Calculated properties

Compound  System  Functional  Remark  E$_{CBM}$ - E(0/-2) [eV]  E(0/-2) - E$_{VBM}$ [eV]
interstitial O in a-InGaZnO$_{4}$ at a reduced density of 5.53 g/cm³  at a site where it rests at charge 0 as a peroxide ion, with O bonded to Zn at 2.05 Å, Zn at 2.05 Å, Zn at 2.35 Å, and O bonded to Zn at 2.14 Å, In at 2.20 Å, In at 2.26 Å  DD-PBE0  a learned potential made the glass; not checked against measurements, and a related check on crystals missed; one site in one model  1.46  2.22